Computed values

SevenNet-l3i5 (machine-learned potential) predicts that TaNb3Zn12 (P-6m2) (remark: doubtful: the cell and its end members may not have kept one structure) has an energy of mixing ΔE_mix (reference states: TaZn3 and NbZn3, both in space group P-6m2) of -1.082 meV per atom.